When the reaction O(g) → O(surface) on initially clean Ru(0001) after adsorption of 1.3 O atoms per nm² (0.76 nm² surface cell) is calculated with r2SCAN+rVV10 (remark: this method missed its lab check), the integral reaction energy at this coverage, averaged from zero coverage is -6.10 eV.
When the reaction Ru(tmm)(CO)3 → Ru(tmm)(CO)2* + CO (Ru(tmm)(CO)3 = tricarbonyl(trimethylenemethane)ruthenium) at a full inhibitor layer of benzenethiol (bound by PhSH + NH2* → C6H5S* + NH3; 3.4 per nm²) on a-Si₃N₄ with 4.3 NH₂/nm² and 4.3 NH/nm² (1.16 nm² periodic slab, gas held at 10 Pa) is calculated with transition-state theory on ωB97M-V//r2SCAN+rVV10 (remark: not checked against measurements; a higher saddle may lie on the way; from a constrained structure, not a true saddle; its edge-sharing tetrahedra may be unusually reactive; one patch of a glass that a learned potential made; the slab has a lower form; with estimated vibrations), the Arrhenius Ea of the reaction from the adsorbed state at 250 °C is 2.86 eV, the log k (base 10, k in s⁻¹) for the surface reaction from the adsorbed state at 250 °C is -14.1, the log10 of the reverse rate constant in s⁻¹ at 250 °C is 11.1 and the log10 of the reaction probability at 250 °C is -27.1.
We ran transition-state theory on r2SCAN+rVV10 on the reaction [C2H5O]* + HfCp2Me2 → Me* + [C2H5O]Hf(C5H5)2Me (HfCp2Me2 = bis(cyclopentadienyl)dimethylhafnium) at a full inhibitor layer of ethanol (bound by EtOH → C2H5O* + ½ H2; 6.7 per nm²), less one molecule per cell, on clean (110) facet of W (1.48 nm² periodic slab, gas held at 10 Pa) (remark: not checked against measurements; a higher saddle may lie on the way; an inhibitor lifts off the surface, over an unknown barrier; from a constrained structure, not a true saddle; includes a rearrangement of the surface; the reference layer relaxed to a lower form; the separated products may be too high; the top may be a constrained point on the way into the layer; with estimated vibrations) and found that its lg(r_net / s⁻¹) per site, competing pathways excluded, T = 150 °C is -23.2, its lg(r_net / s⁻¹) per site, competing pathways excluded, T = 250 °C is -19.5 and its lg(r_net / s⁻¹) per site, competing pathways excluded, T = 350 °C is -17.0.
When randomly distributed Si vacancies in MoSi₂ [#139] (Si-site fraction 5%, overall site fraction 3.2/100) is calculated with DFT-PBEsol, the typical spacing from one molybdenum atom to the closest other molybdenum atom is 3.14 angstrom, the typical nearest-neighbor distance from Mo to Si is 2.58 angstrom and the typical spacing from one silicon atom to the closest other silicon atom is 2.59 angstrom.
We ran DFT (r2SCAN) on an O atom (bonded to 2 In and 1 Zn; 3.78 Å from the defect) at interstitial H (charge +1; as a hydroxyl; nearest metals Zn at 2.5 Å, In at 2.5 Å, In at 2.7 Å, In at 2.7 Å and In at 2.8 Å) in amorphous In-Zn oxide (In:Zn = 1:2) (remark: not checked against measurements; a learned potential made the glass; without the cell's charged background, about 0.2 eV higher per unit of positive charge; with the core hole its sign may differ) and found that its O 1s binding energy shift without final-state effects, relative to the O average in the defect-free film is -0.32 eV and its initial-state O 1s core-level binding energy shift relative to the same atom in the defect-free structure is 0.05 eV.
When bare 4H-SiC(112̄0) with adsorbed TiCl₄ (undissociated, 0.93 molecules/nm²) is calculated with rev-vdW-DF2//r2SCAN+rVV10 (remark: the same calculation in r2SCAN+rVV10 missed its lab check), the electronic adsorption energy ΔE_ads, exothermic negative is -2.77 eV.
When intact adsorbed BCl3 on bare Al(111) (coverage 0.91 per nm²) is calculated with r2SCAN on r2SCAN+rVV10 geometries, the work function with the adsorbate present is 4.63 eV.
We ran PBE0-D3(BJ)/SMD//B3LYP-D4 with no outer waters on the aqueous conversion of [Fe(C3H5NO2S)(H2O)3]⁺ (octahedral, sextet, ligand bound by 1 amine N, 1 carboxyl O and 1 thiol S) to [Fe(C3H5NO2S)(H2O)4]⁺ (octahedral, sextet, ligand bound by 1 amine N and 1 thiol S) (balanced by liquid water; ligand, in any protonation state: L-cysteinate) (remark: not checked against measurements; a ligand is largely a radical, so the oxidation state is only formal) and found that its ΔG°(25 °C) is 24.1 kJ/mol.
We ran LAK on YB2C2 [P4/mbm] (r2SCAN structure) and found that its a-axis ρ₀λ figure of merit in the constant-mean-free-path approximation is 15.2 ×10⁻¹⁶ Ω m², its resistivity–mean free path product for transport along c, constant-λ approximation is 14.3 ×10⁻¹⁶ Ω m² and its resistivity × mean free path (constant MFP, based on direction-averaged conductivity) is 14.9 ×10⁻¹⁶ Ω m².
We ran DD-PBE0 on HSE06 geometries on the Fᵢ defect in alpha-quartz SiO₂ [#154] (charge 0, spin 1/2, about C1 symmetry, nucleus: F with 1 Si at 1.62 Å, part of the defect, 3.64 Å from the atom with the most spin) and found that its Fermi contact hyperfine constant for ¹⁹F is -1.39 MHz, its b(¹⁹F) in A∥ = a + 2b is 3.20 MHz and its atomic spin population (Voronoi partitioning) is 0.001 electrons.
When SiMe3(OMe) adsorbed on diamond(100)-(2×1), with one H on each dimer atom (undissociated, 0.99 molecules/nm²) is calculated with ωB97M-V//r2SCAN+rVV10 (remark: not checked against measurements), the electronic adsorption energy ΔE_ads, exothermic negative is -0.52 eV.
When Ta(NH₂)Cl₃* dissociation to Ta(NH₂)Cl₂* + Cl* over ε-TaN(101̄1) with N termination is calculated with optB88-vdW//rev-vdW-DF2 (remark: this method puts whole depositions too far uphill), the reaction energy relative to isolated adsorbed species, without coadsorbate interactions is -0.63 eV.
When B on Si's site next to O on N's site in Si2N2O [Cmc21] (charge 0, atom: B with 1 O at 1.38 Å and 2 N at 1.47 to 1.50 Å, part of the defect) is calculated with DFT (r2SCAN), the ground-state Bader charge of B is 2.29 e.
When Ti(NMe2)4 adsorbed on Ge(100)-(2×1), with one Cl on each dimer atom (undissociated, 0.78 molecules/nm²) is calculated with rev-vdW-DF2//r2SCAN+rVV10 (remark: not checked against measurements; the gap nearly closes, so it's sensitive to the cell and method; at best metastable, as a reacted form is lower in r2SCAN+rVV10), the electronic adsorption energy ΔE_ads, exothermic negative is -0.59 eV.
When the Cd_{Al} defect in AlAs is calculated with DFT (r2SCAN), the nearest-neighbor Cd-As distance (charge state 0) is 2.56 angstrom, the Cd dopant offset from the lattice site at q = 0 is 0.19 angstrom, the nearest-neighbor Cd-As distance (charge state -1) is 2.58 angstrom and the Cd dopant offset from the lattice site at q = -1 is 0.04 angstrom.
When the dissociation of adsorbed Si₂H₆ into adsorbed SiH₃SiH₂ and H on N(CH₃)₂-precovered Mo(110) (4.5 N(CH₃)₂ per nm²) (surface cell area 1.12 nm²) is calculated with RPBE//rev-vdW-DF2 (remark: it may split as it lands; the saddle is mainly another motion than the bond's breaking; the reactant is unbound in this method, so this means little), the barrier height from the adsorbed reactant to the transition state is 1.64 eV.
We ran HSE06//r2SCAN+rVV10 on initially bare rutile TiO2(110), after replacing 0.9 O per nm² by 2 Cl each (1.15 nm² cell) (remark: a rebuilt layer, which a real surface needn't reach; sensitive to the slab's thickness) and found that its change in the vacuum level from the unmodified surface, with potentials aligned deep in the slab is 0.41 eV.
We ran DD-PBE0 on Cl on O's site in amorphous In-Ga oxide (In:Ga = 1:5) (at an O site originally bonded to Ga at 1.87 Å, Ga at 1.91 Å, Ga at 1.92 Å) (remark: a learned potential made the glass; not checked against measurements; one site in one model) and found that its (1+/1−) charge transition level below the CBM is -0.44 eV.
When an O atom (bonded to 2 Al and Ni of the surface; one of 3 alike) of reacted O3 (split into 3 × O (on Al and Ni)) on pristine NiAl (110) facet (surface coverage 1.08 nm⁻²) is calculated with PBEsol ΔSCF on r2SCAN+rVV10 geometries (remark: not checked against measurements; other products may be lower), the O 1s core-level shift vs. O-bonded O in gaseous O₃ (adsorbate-free surface work function added to the binding energy) is -7.18 eV.
We ran rev-vdW-DF2 on the reaction SiH2Cl* → SiHCl* + H* on Co/Si-terminated CoSi(100) and found that its Si-H bond length in the transition state (breaking bond) is 2.37 angstrom, its imaginary frequency of the transition state (magnitude, rigid slab) is 285 cm⁻¹, its Q_ads^TS (Bader, net) is -0.02 e and its ZPVE correction to the forward barrier height is -0.06 eV.
When an O vacancy near the interface of Si4O5N2 on Si(001) (1.9 Å into the amorphous Si4O5N2 from interface 1, total charge +1, reaction: Si-H-Si → Si-Si + H on a nearby anion) is calculated with HSE06 + transition-state theory with a kT/h prefactor (remark: one path at one site in one model; not checked against measurements), the base-10 logarithm of the zero-point-corrected forward rate in s⁻¹ at 125 °C is -10.3, the base-10 logarithm of the zero-point-corrected forward rate in s⁻¹ at 400 °C is -0.6, the log10 kr (s⁻¹, ZPE-corrected, T = 125 °C) is -16.2 and the log10 kr (s⁻¹, ZPE-corrected, T = 400 °C) is -4.1.
When an O atom (bonded to 1 Ga and 2 Zn; 3.28 Å from the defect) at an O vacancy holding one H (charge +1; as H on metal; the missing O was bonded to 2 In and 1 Zn; nearest metals In at 2.0 Å, Zn at 2.1 Å, In at 2.1 Å, Ga at 3.5 Å and In at 3.5 Å) in non-crystalline In–Ga–Zn oxide with [In]:[Ga]:[Zn] = 4:2:3 is calculated with LAK on r2SCAN geometries (remark: such values missed their lab check; a learned potential made the glass), the ¹⁷O C_Q is 4.14 MHz.
When a Mo atom (in ClMoO2; bonded to 2 O and Cl, and to 2 N of the surface) of the adsorbed product of the step N-H* + MoO2Cl2 → N-MoO2Cl* + HCl on AlN(10-10), with one NH2 on each top Al and one H on each top N (coverage 1.08 per nm²) is calculated with r2SCAN on r2SCAN+rVV10 geometries (remark: the product may have lower forms; less sure, as electrons probably drifted into a level that the hole pulls down), the QTAIM charge of Mo in the presence of the core hole, including the hole's charge is 2.17 e and the increase in the adsorbate's Bader electron population with the core hole (an overestimate of the charge transfer) is 0.62.
When Ru on Hf's site in monoclinic HfO2 [P21/c] (in its lowest form at each charge) is calculated with DFT (r2SCAN) (remark: the supercell may bias an open shell's anisotropy; not checked against measurements), the strain derivative of the defect formation energy, dE_f/dε, for biaxial tension in the (001) plane, q = +1, EF at the VBM is 135 meV/% and the dE_f/dε (uniaxial stress ∥ [100], tensile ε > 0, q = +1, EF = E_VBM) is 46 meV/%.
When an H atom (neighbours In at 1.75 Å (which has 5 O), In at 2.05 Å (6 O); nearest O at 2.25 and 2.54 Å) at interstitial H (charge -1; as H on metal; nearest metals In at 1.7 Å, In at 2.1 Å, In at 3.1 Å, Ga at 3.2 Å and Ga at 3.4 Å) in non-crystalline In–Ga–Zn oxide with [In]:[Ga]:[Zn] = 4:1:1 is calculated with DFT (r2SCAN) (remark: such values missed their lab check, which had only other elements; a learned potential made the glass; usually not the lowest form at this charge), the quadrupolar coupling C_Q(²H) is 0.073 MHz and the η (EFG) is 0.15.
We ran r2SCAN+rVV10 on wurtzite Ga0.75Sc0.25N with B on 12.5% of the cation sites (stress-free, one quasi-random Ga30Sc12B6N48 cell, uniform polarization reversal through the layered hexagonal structure) (remark: this method missed its lab check; real films switch at far lower fields) and found that its intrinsic coercive field from the maximum slope of the switching path, forward is 26.1 MV/cm and its intrinsic coercive field from the maximum slope of the switching path, backward is 28.0 MV/cm.
We ran LAK on r2SCAN geometries on a Zn atom (bonded to 4 O; 3.60 Å from the defect) at an O vacancy holding one H (charge +1; as H on metal; the missing O was bonded to 1 In and 3 Zn; nearest metals Zn at 1.9 Å, In at 1.9 Å, Zn at 2.0 Å, Zn at 3.1 Å and Zn at 3.2 Å) in amorphous InGaZnO4 of low density (4.75 g/cm³) (remark: such values missed their lab check; a learned potential made the glass) and found that its zinc-67 quadrupolar coupling C_Q is 39.0 MHz.
When Cd replacing Cu at the coherent twin interface with (111) twin plane in Cu [#225] is calculated with RPBE on r2SCAN geometries (remark: not checked against measurements), the segregation energy at the site closest to the fault plane (negative = bound) is -0.024 eV.
We ran PBEsol ΔSCF on HSE06 geometries on a Si atom (bonded to 4 O at 1.59 to 1.64 Å; 2.2 Å from the defect's centre; 3.0 Å into the amorphous SiO2 from the interface) at interstitial H (charge +1; 2.2 Å into the amorphous SiO2 from the interface) in a stack of monoclinic HfO2(001) on amorphous SiO2 (remark: atoms' shifts narrowly missed their lab check; one small model of the interface; includes a wider rearrangement of the stack; the frozen core made Si's shifts 12% too large in test molecules) and found that its Si 2p BE shift vs. the same atom without the defect is 0.24 eV, its Si 2p binding-energy shift excluding final-state screening, vs. the same atom with no defect is 0.20 eV and its final-state contribution to the Si 2p core-level shift relative to the same atom without the defect is 0.04 eV.
We ran ωB97M-V//ωB97X-D3(BJ) on the gas-phase dissociation ZnMe(NC4H8)⁻ → Zn(NC4H8)⁻ + CH3 (ligand: pyrrolidino) (remark: not checked against measurements; the ion is at best metastable) and found that its dissociation energy at 0 K is 1.54 eV.
When the first transition state in the aqueous cleavage of the Si-N bond of Si(NH2)2-NH in the ring Si(NH2)2NH(SiH2NH)2 (a cluster model of silicon nitride) by water (3 further explicit waters, in pure water, associative path; at this point: Si-O forms) is calculated with ωB97M-V/SMD//B3LYP-D4, the Si-N Wiberg bond order (bond to the leaving group) is 0.76, the charge of the central Si in Knizia's intrinsic atomic orbital scheme is 1.74 e, the leaving-nitrogen IAO charge is -1.20 e and the Wiberg bond index of the forming Si–O bond is 0.14.
When F on P's site in zinc-blende BP [F-43m] (neutral, F relaxed off the site, 1e20 defects/cm³) is calculated with HSE06 (partly with r2SCAN force constants) + T-matrix and Boltzmann transport (remark: the same calculation in r2SCAN missed its lab check; from a small supercell, whose images affect the defect strongly), the κL at 200 K is 223 W/m-K, the κL at 400 K is 111 W/m-K and the κL at 600 K is 83.1 W/m-K.